First-principles data

With DFT-r2SCAN, we obtain for ScCo6Si6 in #191 a position of the reflectivity dip of 580 nm and a reflectance R(λ_dip) of 33 %.
With DFT-r2SCAN, we obtain for CoPS in #61 a pressure coefficient of the band gap dE_g/dP of 4.4 meV/GPa, a calculated dE_g/d ln V of -0.67 eV, a calculated dE_g^dir/d ln V of -0.95 eV and a bulk modulus under hydrostatic loading of 153 GPa.
Calculations on Na2CaNbF8 in I-4m2 with DFT-r2SCAN yield a magnetization of 0.079 T.
Calculations on TaRhIrGa in I-4m2 with DFT-r2SCAN yield a bulk modulus B_0 of 260 GPa.
Calculations on Cu2Al2Te3Se in C2 with r2SCAN+rVV10 yield a minimum aluminum–selenium bond distance d_min of 2.43 angstrom, a minimum copper–selenium bond distance d_min of 2.43 angstrom and a minimum copper–tellurium bond distance d_min of 2.56 angstrom.
Calculations on K3SrAm2O6 in #12 with DFT-r2SCAN yield a partial DOS of Sr 4d states at E_F per eV and Sr atom of 0.009, a partial DOS of Am 6d states at E_F per eV and Am atom of 0.011, a partial DOS of Am 5f states at E_F per eV and Am atom of 0.37 and a partial DOS of O 2p states at E_F per eV and O atom of 0.031.
Calculations on Co3Ru in #187 with DFT-r2SCAN yield a V_zz(Ru) of 3.69 ×10²¹ V/m², an electric field gradient asymmetry η at the ruthenium nucleus of 0.00, an absolute value of the nuclear quadrupole coupling constant of ruthenium of 41.1 MHz and a maximum ruthenium nuclear quadrupole resonance (NQR) frequency of 12.3 MHz.
Calculations on Y2CoF8 in #12 with r2SCAN+U yield a second-order elastic constant C44 of 33.6 GPa, a second-order elastic constant C55 of 73.3 GPa, a second-order elastic constant C66 of 19.7 GPa, a second-order elastic constant C15 of -26.3 GPa, a second-order elastic constant C25 of 30.9 GPa and a second-order elastic constant C35 of 5.9 GPa.